Simulation summary

| crystal | symmetry | system | method | shortest phosphorus-nickel distance [angstrom] | shortest phosphorus-silicon distance [angstrom] | P–vacancy distance (vacancy on the nearest ideal Si site) [angstrom] |
|---|---|---|---|---|---|---|
| trinickel silicide (Ni3Si) | Pm-3m, cubic | one P atom captured by the Ni monovacancy, P next to 11 Ni and 1 Si, one Si atom moved from its own site to a site of Ni | DFT (r2SCAN) | 2.28 | 2.69 | 0.21 |